Simulation summary

Compound  Space group  Method  Result
Pd2AuBr6  C2/m  r2SCAN+rVV10  valence-band hole effective mass at an angle of 10° to the reciprocal axis a* 1.5 m_0; hole mass along the b-axis 9.2 m_0; hole eff. mass (10° from c) 14 m_0
CaMg3Si4O12  C2  r²SCAN  effective mass of holes at an angle of 13° to [10−1] 2.0 m_0; effective mass of holes at an angle of 21° to [101] 10 m_0; hole mass along the b-axis 37 m_0